crystal & symmetry & case & theory & remark & result \\
\hline
amorphous Ga$_{2}$O$_{3}$ & - & Ga atom (bonded to 5 O; 3.64 Å from the defect) at interstitial H (charge -1; as a hydroxyl; nearest metals Ga at 2.4 Å, Ga at 2.6 Å, Ga at 3.0 Å, Ga at 3.4 Å and Ga at 3.4 Å) & LAK on r²SCAN geometries & such values missed their lab check; a learned potential made the glass; metals trap two of the electrons; includes a lasting rearrangement of the glass & C_Q(⁷¹Ga) -9.7 MHz \\
Bi/Sc co-doped CaTiO$_{3}$ perovskite (2 Bi replacing Ca and 2 Sc replacing Ti per 8 f.u.) & - & one quasi-random cell, stress-free, space group P1, pseudocubic axes a ≤ b ≤ c, single domain at 0 K and fixed strain & DFT-PBEsol & the same calculation in r2SCAN+rVV10 missed its lab check; the perovskite cell's tilts and polarity may come from its cation order; the cell is polar, so this may be a frozen ferroelectric's response; r2SCAN+rVV10 overestimates undoped CaTiO3's permittivity & ⟨ε$_{s}$⟩ 77.9; static dielectric tensor component ε$_{aa}$ 68.9; static dielectric tensor component ε$_{bb}$ 97.0; static permittivity parallel to the c axis 67.9 \\
2H-MoTe$_{2}$ & - & interstitial Li atom & DFT-HSE06 & a lower state may be missing; a less sure level; this method missed its lab check & trap level E$_{t}$ − E$_{v}$ (0/+1) 0.98 eV; trap depth E$_{c}$ − E$_{t}$ (0/+1) 0.23 eV \\
Ge(100)-(2×1), with one Cl on each dimer atom, after replacing 0.8 Cl per nm² by F & - & reaction Cl(surface) + HF(g) → F(surface) + HCl(g), 1.28 nm² cell & HSE06//r²SCAN+rVV10 & r2SCAN+rVV10 missed its lab check on metals & average reaction energy from zero to this coverage 0.33 eV \\
Si$_{0.75}$Ge$_{0.25}$(001) channel strained to Si with HfO$_{2}$/SiO$_{2}$ as gate dielectric & - & O atom (bonded to 2 Si at 1.66 Å with an angle of 165°; 3.2 Å from the defect's centre; 2.8 Å into the amorphous SiO2 from the SiO2/HfO2 interface nearest the channel's lower face) at a Si dangling bond (backed by two Ge and one Si) with added F (charge 0; at the Si0.75Ge0.25/SiO2 interface at the channel's lower face) in a stack & PBEsol ΔSCF on HSE06 geometries & atoms' shifts narrowly missed their lab check; one small model of the interface; the alloy is an ordered stand-in & O 1s core-level shift relative to the same atom in the defect-free structure -0.05 eV; initial-state component of the O 1s CLS vs. the same atom in the defect-free cell -0.15 eV; ΔE$_{B}$^final(O 1s), screening term only, vs. the same atom without the defect 0.10 eV \\
Be-Hf co-doped wurtzite GaN with 16.7% Be and 16.7% Hf on the cation sites & - & stress-free, one quasi-random Ga32Be8Hf8N48 cell & DFT-PBEsol & not checked against measurements & ε$_{11}$^S (static, ⊥ c) 11.51; c-axis static dielectric constant, strain-clamped 15.42 \\
m-ZrO$_{2}$ & - & Nb–Y defect pair (Nb$_{\mathrm{Zr}}$–Y$_{\mathrm{Zr}}$), charge -1, spin 1/2, about C1 symmetry, nucleus: Nb with 7 O at 2.01 to 2.28 Å, part of the defect and with the most spin & DD-PBE0 on HSE06 geometries & not checked against measurements; the sign means little, as η is near 1 & eQV_zz/h of the ⁹³Nb nucleus -112 MHz \\
SiH$_{3}$N(CH$_{3}$)$_{2}$* → SiH$_{2}$N(CH$_{3}$)$_{2}$* + H* step on Si-terminated t-WSi$_{2}$(112) at a N(CH$_{3}$)$_{2}$ precoverage of 4.0 nm⁻² & - & 1.24 nm² cell & optB88-vdW//rev-vdW-DF2 & the same calculation in rev-vdW-DF2 missed its lab check on clean surfaces' barriers & barrier height from the adsorbed reactant to the transition state 1.36 eV; energy of the activated complex relative to the reactant in the gas phase 0.83 eV \\
α-cristobalite SiO2(101) with 4.9 single silanols per nm² & - & band of the Si-O stretch of OH bonded to Ga and Si (one mode per cell) at the reacting site before the step Ga-O-H* + HfCl4 → Ga-O-HfCl3* + HCl (earlier: GaMe3 binds at O-H and loses Me as CH4, then H2O replaces the grafted group's Me with OH, releasing CH4 (twice)), 1.6 nm² cell & r²SCAN+rVV10 & - & d$_{avg}$ of the bonds involved in the stretching mode 1.683 Å; Cartesian interatomic force constant along the bond 18.3 eV/Å²; proportion of the band due to the named motion 80 % \\
wurtzite GaN & P6$_{3}$mc & interstitial Ag atom, charge +1, atom: Ag with 5 N at 2.06 to 2.55 Å and 5 Ga at 2.29 to 2.57 Å, part of the defect & r²SCAN ΔSCF & such values missed their lab check, which had only other elements & Ag 3d core-level shift with respect to Ag_Ga in the -2 charge state 3.43 eV; initial-state component of the Ag 3d XPS chemical shift, referenced to silver substituting for gallium in the -2 charge state 3.43 eV; final-state screening term in ΔE$_{B}$(Ag 3d) relative to Ag_Ga(q = -2) 0.00 eV \\
Si$_{2}$CN$_{4}$ & Aea2 & interstitial Pt atom & G0W0@r²SCAN + r²SCAN relaxation energies & a lower state may be missing; spin-orbit coupling matters here, and is left out; less sure for a partly filled d or f shell; a charge may not be stable; an unsure finite-size correction; the carriers may be the host's own; the host's gap may be too narrow; not converged with the cell's size; not checked against measurements & trap level E$_{t}$ − E$_{v}$ (−3/−2) 6.36 eV \\
amorphous In-Ga-Zn-O (In:Ga:Zn = 3:1:1) & - & O atom (bonded to 4 In; to 3 In without the defect; 3.84 Å from the defect) at interstitial H (charge -1; as a hydroxyl; nearest metals Zn at 2.3 Å, In at 2.4 Å, In at 2.5 Å, In at 3.0 Å and In at 3.2 Å) & DFT-r2SCAN & such values missed their lab check; a learned potential made the glass; it may ionize in a larger cell; metals trap two of the electrons, and in HSE06 such forms are almost never as stable as charge +1 & oxygen-17 quadrupolar coupling C_Q 3.00 MHz; electric field gradient asymmetry parameter 0.44 \\
amorphous In-Ga-Zn oxide (In:Ga:Zn = 2:3:1) & - & O atom (neighbours In at 2.08 Å (which has 5 O), In at 2.08 Å (6 O), Zn at 2.15 Å (5 O), In at 2.50 Å (5 O); 3.76 Å from the defect) at an O vacancy (charge 0; the missing O was bonded to 3 In and 1 Ga; nearest metals In at 1.7 Å, In at 2.3 Å, Ga at 2.5 Å, Ga at 2.8 Å and In at 2.8 Å), 1 eV broadening, energy scale calibrated to ZnO's measured peak & LAK with a full core hole on r²SCAN geometries & not checked against measurements; a learned potential made the glass & X-ray absorption cross-section σ at O K-edge peak 1 of 2 0.69 Mb; O K-edge XAS intensity at the top of peak 2 of 2 (as a cross section) 0.75 Mb \\
AlH(CH3)2 adsorbed on Al/Cu-terminated η2-CuAl(001) (axes b < c < a) & - & - & optB88-vdW//rev-vdW-DF2 & the same calculation in rev-vdW-DF2 missed its lab check on binding energies & G$_{ads}$ (harmonic), 10 Pa, 200 °C -0.35 eV; G$_{ads}$ (harmonic), 10 Pa, 300 °C -0.07 eV; G$_{ads}$ (harmonic), 10 Pa, 400 °C 0.21 eV \\
amorphous In-Ga oxide (In:Ga = 1:1) & - & O atom (bonded to 4 Ga; to 3 Ga without the defect; 2.28 Å from the defect) at an O vacancy holding two H (charge +2; as one H on metal and a hydroxyl; the missing O was bonded to 3 Ga; nearest metals Ga at 1.9 Å, Ga at 2.0 Å, Ga at 2.4 Å, In at 3.3 Å and Ga at 3.3 Å) & DFT-r2SCAN & not checked against measurements; a learned potential made the glass; without the cell's charged background, about 0.2 eV higher per unit of positive charge; with the core hole its sign may differ & O 1s XPS binding energy shift (initial-state approximation) referenced to the mean of all O sites in the defect-free film 1.13 eV; O 1s BE shift (initial state only, same atom, defective minus pristine) 0.79 eV \\
isolated ZnO(10$\bar{1}$0) slab of 6 cation planes built from the P6_3mc wurtzite phase & - & 2×1 cell, bare, doped with 1 In for Zn and 1 N for O per 34 Å² cell, dopants in the second cation layer & PBEsol on r²SCAN+rVV10 geometries & not checked against measurements & solution energy (taking up bixbyite In2O3 and NH3 and giving off wurtzite ZnO and H2O) 1.693 eV per In; vacuum-level offset of the doped film minus that of the undoped film (dopant-side face relative to the opposite face) -0.01 eV \\